Calculated properties

| Compound | Symmetry | Theory | Remark | Electron effective mass [m_e] |
|---|---|---|---|---|
| Au2HgSiSSe3 | Cm | r²SCAN+D3(BJ) | doubtful | 0.43 |
| C8H9ClN2O3 | P-1 | r²SCAN+D4 | doubtful | 5.05 |